Formula  Case  Method  Remark  ΔG_rxn at 25 °C [kJ/mol]
H2O2 + SiF2(OH)(CH2SiH3) reaction yielding H2O + SiF2(OH)(OCH2SiH3) in water  pure water as a continuum only, non-dissociated solutes at 1 mol/L  DLPNO-CCSD(T)/CBS//B3LYP-D4 plus ωB97M-V/SMD solvation  checked against only a few measurements  -306.1
forward reaction of the aqueous equilibrium Si(OH)3(OC(O)(CH3)) + HF ⇌ CH3COOH + SiF(OH)3  pure water as a continuum only, non-dissociated solutes at 1 mol/L  LC-ωPBE-D3(BJ)/SMD//B3LYP-D4  checked against only a few measurements; the continuum hydrates HF too weakly  -57.1
SiH2(NH2)2 + H2O reaction yielding SiH(OH)(NH2)2 + H2 in water  pure water as a continuum only, non-dissociated solutes at 1 mol/L  PBE0-D3(BJ)/SMD//B3LYP-D4  checked against only a few measurements  -81.4
the aqueous reaction HOOCCOOH + Al(OH)2(NHAl(OH)2(H2O))(H2O) → Al(OH)2(OC(O)(C(O)(OH)))(H2O) + Al(OH)2(NH2)(H2O)  undissociated molecules at 1 mol/L in pure water, no explicit solvent  ωB97M-V/C-PCM//B3LYP-D4  checked against only a few measurements  -55.6
SiH2(NH2)2 + H2O2 reaction yielding SiH(OH)(NH2)2 + H2O in water  pure water as a continuum only, non-dissociated solutes at 1 mol/L  DLPNO-CCSD(T)/CBS//B3LYP-D4 plus ωB97M-V/SMD solvation  checked against only a few measurements  -458.1
the aqueous reaction S(O)2(OH)(OOH) + SiH(OH)2(SiH3) → H2SO4 + Si(OH)3(SiH3)  undissociated molecules at 1 mol/L in pure water, no explicit solvent  DLPNO-CCSD(T)/CBS//B3LYP-D4 plus ωB97M-V/SMD solvation  checked against only a few measurements  -479.7